crystal & space group & functional & mass density [g/cm^3] & formation energy ΔEcp relative to the most competing phases [meV per atom] & cohesive energy of the solid [eV/atom] & electronic density of states at the Fermi level N(EF) [per eV per atom] \\
\hline
ordered Hf0.5Zr0.5Ge & Pmn21 & DFT (r2SCAN) & 9.34 & 0 & 5.75 & 0.16 \\